Simulation summary

Q: What does r2SCAN meta-GGA give for LiCoC4O4 (P-43m)?
A: The modulus of rigidity is 3 GPa and the tensile modulus is 10 GPa.